First-principles data

* wurtzite GaN with Mg on 12.5% of the cation sites and Sn on 12.5% of the cation sites, stress-free, one quasi-random Ga36Mg6Sn6N48 cell, single domain: LDA (remark: the same calculation in r2SCAN+rVV10 missed its lab check) piezoelectric constant d33 4.6 pm/V, piezoelectric constant d31 -2.2 pm/V, piezoelectric constant d15 -4.3 pm/V, piezoelectric constant d33,f of a clamped film (along c) 3.28 pm/V
* polar orthorhombic (Pca21) Hf0.75Zr0.25O2 with Si on 6.25% of the cation sites, cell and ions relaxed to zero stress, single Hf23Zr7Si2O64 SQS cell, single-domain state, 1 along the long axis, 3 along P measured from the fluorite phase: HSE06 (remark: not checked against measurements; uncertain, as one strain is very soft) piezoelectric constant d33 -7.7 pm/V, piezoelectric constant d31 -19.8 pm/V, piezoelectric constant d32 2.2 pm/V, piezoelectric constant d15 -47.4 pm/V, piezoelectric constant d24 5.2 pm/V
* wz-ZnO with Y and compensating vacancies on 4.17% and 2.08% of the cation lattice sites, respectively, zero stress, one Zn45Y2O48 special quasirandom structure (SQS), single-domain: r²SCAN (remark: the same calculation in r2SCAN+rVV10 missed its lab check) piezoelectric constant d33 12.2 pm/V, piezoelectric constant d31 -5.7 pm/V, piezoelectric constant d15 -11.9 pm/V, piezoelectric constant d33,f of a clamped film (along c) 6.54 pm/V
* Zn/W co-substituted Pca2₁ Hf0.5Zr0.5O2 (Zn on 3.12% of cation sites, W on 3.12% of cation sites), cell and ions relaxed to zero stress, single Hf15Zr15ZnWO64 SQS cell, single-domain state, 1 along the long axis, 3 along P measured from the fluorite phase: r²SCAN (remark: not checked against measurements) piezoelectric constant d33 -1.9 pm/V, piezoelectric constant d31 -6.9 pm/V, piezoelectric constant d32 -2.1 pm/V, piezoelectric constant d15 -4.9 pm/V, piezoelectric constant d24 7.3 pm/V, piezoelectric constant d33,f of a clamped film (along c) -4.18 pm/V
* beryllium- and silicon-codoped wurtzite GaN, with 4.17% and 4.17% of cation sites occupied, respectively, zero stress, one Ga44Be2Si2N48 special quasirandom structure (SQS), single-domain: r2SCAN+rVV10 (remark: this method missed its lab check) piezoelectric constant d33 2.5 pm/V, piezoelectric constant d31 -1.3 pm/V, piezoelectric constant d15 -2.8 pm/V, piezoelectric constant d33,f of a clamped film (along c) 1.84 pm/V
* polar orthorhombic (Pca21) Hf0.5Zr0.5O2 with Y on 6.25% of the cation sites and Cl on 3.12% of the anion sites, stress-free, one quasi-random Hf15Zr15Y2O62Cl2 cell, single domain, axis 1 the long one and 3 along the polarization as counted from fluorite: r2SCAN+rVV10 (remark: not checked against measurements) piezoelectric constant d33 -2.9 pm/V, piezoelectric constant d31 -2.4 pm/V, piezoelectric constant d32 -2.9 pm/V, piezoelectric constant d15 -2.6 pm/V, piezoelectric constant d24 6.7 pm/V, piezoelectric constant d33,f of a clamped film (along c) -4.56 pm/V
* wurtzite ZnS doped with 33.3% Mg on the cation sites, zero stress, one Zn32Mg16S48 special quasirandom structure (SQS), single-domain: HSE06 (remark: not checked against measurements) piezoelectric constant d33 4.3 pm/V, piezoelectric constant d31 -2.2 pm/V, piezoelectric constant d15 -5.6 pm/V, piezoelectric constant d33,f of a clamped film (along c) 2.67 pm/V
* Y/Mo co-substituted Pca2₁ ZrO2 (Y on 6.25% of cation sites, Mo on 3.12% of cation sites), cell and ions relaxed to zero stress, single Zr29Y2MoO64 SQS cell, single-domain state, 1 along the long axis, 3 along P measured from the fluorite phase: PBEsol (remark: not checked against measurements) piezoelectric constant d33 -2.8 pm/V, piezoelectric constant d31 -3.9 pm/V, piezoelectric constant d32 -3.2 pm/V, piezoelectric constant d15 -3.6 pm/V, piezoelectric constant d24 10.3 pm/V, piezoelectric constant d33,f of a clamped film (along c) -5.00 pm/V